Simulation summary

| Compound | System | Functional | IAO atomic charge at the Zn centre [e] | Partial charge on the leaving oxygen from intrinsic atomic orbital analysis [e] |
|---|---|---|---|---|
| transition state in the aqueous cleavage of the Zn-O bond of Zn(OH)(H2O)2-OSn(OH)3 (a cluster model of an oxide of In, Ga, Zn or Sn, such as IGZO or ITO) by acid hydrolysis with H3O⁺ | 3 further explicit waters, etchant at 1 mol/L, hydrolysis; at this point: Zn-O breaks | ωB97M-V/SMD//B3LYP-D4 | 1.57 | -0.91 |
| second transition state in the aqueous cleavage of the Zn-O bond of Zn(OH)(H2O)2-OSn(OH)3 (a cluster model of an oxide of In, Ga, Zn or Sn, such as IGZO or ITO) by HCl | 3 further explicit waters, etchant at 1 mol/L, its parts already together, a path on which the metal first binds the new group; at this point: Zn-O breaks | ωB97M-V/SMD//B3LYP-D4 | 1.53 | -0.94 |
| second transition state in the aqueous cleavage of the Zn-O bond of Zn(OH)(H2O)2-OGa(OH)2(H2O) (a cluster model of an oxide of In, Ga, Zn or Sn, such as IGZO or ITO) by H2O2 (keeping its O-O bond) | 3 further explicit waters, etchant at 1 mol/L, a path on which the metal first binds the new group; at this point: Zn-O breaks | ωB97M-V/SMD//B3LYP-D4 | 1.55 | -0.89 |
| second transition state in the aqueous cleavage of the Zn-O bond of Zn(OH)(H2O)2-OZn(OH)(H2O)2 (a cluster model of an oxide of In, Ga, Zn or Sn, such as IGZO or ITO) by F⁻ | 3 further explicit waters, etchant at 1 mol/L, a path on which the metal first binds the new group; at this point: Zn-O breaks | ωB97M-V/SMD//B3LYP-D4 | 1.54 | -1.08 |